Calculated properties

r2SCAN+rVV10 gives triclinic MgAuScSiS4 (P1, #1) an average volume per atom of 20.3 Å3/atom.

r2SCANh predicts that monoclinic potassium strontium nickel oxide (KSr2Ni2O6) (C2/c, #15) has a maximum local magnetic moment of 1.99 μB, a magnetisation μ0M of 0.00 T and an energy change from FM to the most stable non-FM ordering of -6 meV per magnetic atom.

r2SCAN+DMFT at 600 K with a fixed double counting, paramagnetic predicts that triclinic Mn-Al compound Mn2Al13 (P-1, #2) has a PM-state E_gap (DMFT) of 0.0 eV, a m*/m_band (DMFT) of 1.22, a DMFT electronic specific heat coefficient per formula unit of 17.5 mJ/(mol K²), a largest equal-time local moment along one axis in DMFT of 1.93 μB and a largest long-lived local moment of the paramagnet along a single axis from dynamical mean-field theory of 0.36 μB.

DFT (r2SCAN) gives hexagonal magnesium manganese selenide (MgMn2Se3) (P6_3/mcm, #193) a net magnetization of 0.00 μ_B/atom.

DFT-PBEsol predicts that a L21 Fe2CrGa(111) slab (Fm-3m, #225) has a γ_surf of 2.65 J m⁻².

r2SCAN+U predicts that orthorhombic copper chromium titanium oxide (CuCrTiO4) (C222_1, #20) has a net magnetization of 0.43 μ_B/atom.

r2SCAN+U predicts that rhombohedral MgNiFeRuO6 (R3, #146) has a density of 5.47 g/cm3.

DFT (r2SCAN) predicts that hexagonal nickel gallium germanide (Ni3Ga2Ge) (P6/mmm, #191) has a formation energy of -0.37 eV per atom.